PBEsol on HSE06 geometries predicts that aluminum substituting for hafnium paired with tantalum substituting for hafnium in monoclinic HfO2 (charge +1, spin 1/2, about C1 symmetry, nucleus: Hf with 7 O at 2.03 to 2.31 Å, 2.31 Å from the atom with the most spin) (remark: a lower, rearranged state exists; the isotropic part lacks core polarization) has an isotropic ¹⁷⁷Hf hyperfine coupling a of -11.7 MHz and an axial ¹⁷⁷Hf hyperfine coupling b (A∥ = a + 2b) of -0.51 MHz.

HSE06 predicts that N on O's site next to Si on Hf's site in HfZrO4 (space group Pc) (polar orthorhombic phase, Hf and Zr in alternate (001) planes, charge 0, spin 1/2, on the O site with 2 Hf and 1 Zr at a mean 2.11 Å, about C1 symmetry, nucleus: Hf with 6 O at 2.10 to 2.22 Å and 1 N at 2.25 Å, 2.25 Å from the atom with the most spin) (remark: this charge is never the stable one; the isotropic part lacks core polarization) has an isotropic ¹⁷⁷Hf hyperfine coupling a of -21.0 MHz and an axial ¹⁷⁷Hf hyperfine coupling b (A∥ = a + 2b) of -0.69 MHz.